Calculated properties

We ran DFT (PBE) on dimolybdenum carbide (Pbcn, #60) (-3% uniaxial deformation along [100]) and found that its D(E) averaged from about 0.4 eV below to about 0.4 eV above EF is 0.556 states/eV per atom, its strain energy per atom is 11.45 meV per atom and its uniaxial tensile stress (negative in compression) is -9.823 GPa.
We ran r²SCAN+D3(BJ)-ATM on Nb2Ta2HfN5 (I4mm, #107) (ordered I4mm structure with 40% unlike-atom pairs) and found that its D(E) averaged from about 0.4 eV below to about 0.4 eV above EF is 0.326 states/eV per atom.
We ran DFT (PBEsol) on Ru3WO8 (P2/m, #10) (+3% equibiaxial strain in (001)) (remark: doubtful: the average over energy may be far from the value at the Fermi level itself, and can even change the other way) and found that its D(E) averaged from about 0.4 eV below to about 0.4 eV above EF is 0.615 states/eV per atom.
When NiIr11 (P-6m2, #187) (-1.2% uniaxial deformation along [1-100]) is calculated with DFT (PBE), the D(E) averaged from about 0.4 eV below to about 0.4 eV above EF is 1.284 states/eV per atom and the uniaxial tensile stress (negative in compression) is -6.231 GPa.